Calculated properties

With r²SCAN, we obtain for Sc5MnPt6 [Immm] a minimum scandium–platinum bond distance d_min of 2.78 Å and a minimum manganese–platinum bond distance d_min of 2.84 Å.

With r²SCAN, we obtain for CaAg3In2 [P6_3/mmc] a real dielectric function ε1(633 nm) of -11 and an absorptive part ε2 of the complex permittivity for 633 nm light of 23.

Calculations on VFeRh4Zn2 [P4/mmm] with r²SCAN yield a ratio of absorption cross-section to particle volume for a small sphere suspended in water at wavelengths of 400 to 700 nm of 7.7 μm²/μm³ and a ratio of absorption cross-section to particle volume for a small sphere suspended in water at wavelengths of 700 to 1350 nm of 2.6 μm²/μm³.

With r²SCAN+U+rVV10, we obtain for FrCoCl3 [P6_3/mmc] a site-averaged Co spin moment (incl. induced contributions) of 3 μ_B.

With r²SCAN shifted to the HSE06 gap, we obtain for MgRh2IrO6 [R3] a calculated absorption onset relative to the band gap of 0.04 eV, a direct absorption onset at α = 10 μm⁻¹ of 1.81 eV, an absorption coefficient at 589 nm from direct transitions of 27 per μm and a η_max of an ideal 0.5 μm thick solar cell (direct transitions only) of 26.2 %.

With r²SCAN+rVV10 shifted to the HSE06 gap, we obtain for NaAgCeCl6 [P-31c] a real part of the refractive index at 589 nm with the electric field perpendicular to c of 2.52 and a c-axis refractive index at 589 nm of 2.04.

Calculations on Pt3ZnB [C2/m] with r²SCAN yield a ratio of absorption cross-section to particle volume for a small sphere suspended in water at wavelengths of 400 to 700 nm of 17 μm²/μm³ and a ratio of absorption cross-section to particle volume for a small sphere suspended in water at wavelengths of 700 to 1350 nm of 5.2 μm²/μm³.

With r²SCAN, we obtain for NbNiAs [Pnma] an average Bader volume per Nb atom of 14.2 Å3, an average Bader volume per Ni atom of 11.6 Å3 and an average Bader volume per As atom of 16.6 Å3.

With HSE06, we obtain for Rb3NiO3 [C2/m] a maximum absolute local magnetic moment on Ni (atomic-sphere integration) of 1.91 μ_B and a maximum absolute local magnetic moment on O (atomic-sphere integration) of 0.33 μ_B.

With r²SCAN, we obtain for Sr5Si4 [C2/m] an average Sr Bader charge of 1.27 e and an average Si Bader charge of -1.58 e.

Calculations on MgPd4Cu [C2/m] with r²SCAN yield a modulus of elasticity in shear of 45.2 GPa, a Young's modulus E of 123 GPa, a Poisson ratio (ν) of 0.36, a ρ of 9.82 g/cm3, a B of 150 GPa and an AU of 4.9.

In experiments on V2O5 (Pmmn), the refractive index is 2.42 and the electronic permittivity is 4. With r²SCAN+rVV10 shifted to the HSE06 gap, we obtain for V2O5 [C2/m] a long-wavelength limit of the optical refractive index n∞ of 2.27, a high-frequency relative permittivity of 5.17, a refractive index n (λ = 589 nm) of 2.38, an optical anisotropy Δn in the long-wavelength limit of 0.163, an optical birefringence at 589 nm of 0.169 and a constringence of 15.

Calculations on Ac3Ga5SiO14 [P3] with r²SCAN yield a Ga 4s orbital occupancy per atom of 0.5, a barycentre of the filled part of the Ga 4s band referenced to the valence band edge Ev of -5.10 eV, a Ga 4p orbital occupancy per atom of 0.8, a barycentre of the filled part of the Ga 4p band referenced to the valence band edge Ev of -3.03 eV, an Ac 6d orbital occupancy per atom of 1.0 and a barycentre of the filled part of the Ac 6d band referenced to the valence band edge Ev of -2.50 eV.

With r²SCAN, we obtain for ZrSiSb2 [Pm] a ρλ along the worst axis of 423 ×10⁻¹⁶ Ω m².

Calculations on PdSn5As4 [I4/mmm] with r²SCAN yield an absorptive part of the interband relative permittivity at 0.5 eV of 83, an absorptive part of the interband relative permittivity at 0.75 eV of 66, an absorptive part of the interband relative permittivity at 1 eV of 65, an absorptive part of the interband relative permittivity at 1.25 eV of 56, an absorptive part of the interband relative permittivity at 1.5 eV of 40 and an absorptive part of the interband relative permittivity at 2 eV of 31.

With r²SCAN+rVV10, we obtain for Pr2O2IBr [P4mm] an energy offset between the first and second valence bands of 0.00 eV.